Calculated properties

| Formula | System | Theory | Remark | Electric quadrupole coupling constant C_Q of the O-17 nucleus [MHz] | EFG tensor asymmetry |
|---|---|---|---|---|---|
| InGaZnO4 (amorphous, low density, 5.24 g/cm³) | O atom (bonded to 1 In and 2 Ga; 3.02 Å from the defect) at interstitial H (charge -1; as H on metal; nearest metals In at 1.8 Å, In at 1.9 Å, Zn at 2.6 Å, Ga at 2.8 Å and In at 3.4 Å) | r²SCAN | such values missed their lab check; a learned potential made the glass; usually not the lowest form at this charge; includes a lasting rearrangement of the glass | 4.64 | 0.51 |